Computed values

Within r2SCAN, Ti8PdSi2Sb4 (I-42m) is found to have a Sb quadrupolar coupling constant CQ (absolute value) of 84.3 MHz and a maximum antimony nuclear quadrupole resonance (NQR) frequency of 22.7 MHz.
PdLa2Si (#38) was studied in r2SCAN, where its ε″ (interband, 0.5 eV) equals 52, its ε″ (interband, 0.75 eV) equals 50, its ε″ (interband, 1 eV) equals 35, its ε″ (interband, 1.25 eV) equals 30, its ε″ (interband, 1.5 eV) equals 24 and its ε″ (interband, 2 eV) equals 16.
Within r2SCAN, Pt5Mg3 (#65) is found to have a K0 of 169 GPa.
Within r2SCAN, Cu4BaSbP2 (#123) is found to have an E_f of -0.40 eV atom⁻¹.